At the r²SCAN level, tetragonal Fe2CrV3 (P4/mmm, #123) shows a magnetic moment of 0.2 μB/atom.